First-principles data

With LAK on r²SCAN geometries, we obtain for an In atom (bonded to 6 O; 3.18 Å from the defect) at an O vacancy holding two H (charge 0; as two H on metals; the missing O was bonded to 2 In and 1 Zn; nearest metals In at 2.0 Å, Zn at 2.1 Å, In at 2.1 Å, Zn at 3.6 Å and Zn at 3.6 Å) in amorphous InGaZnO4 of low density (5.53 g/cm³) (remark: such values missed their lab check, which had only other elements; a learned potential made the glass) a ¹¹⁵In quadrupolar coupling constant C_Q of -158 MHz.